Computed values

A neutral platinum interstitial (Ptᵢ) in Pt₅PdSe₁₂ [C2/m] (36-atom supercell, referenced to the pure elements) was studied in r2SCAN+D3(BJ)-ATM, where its formation energy equals 1.65 eV.

Within PET-OMAD-S (machine-learned potential), a neutral zinc vacancy (VZn) in BaCaZn₂Ga₂ [P3̄m1] (24-atom supercell, referenced to the pure elements) is found to have a formation energy of 1.04 eV.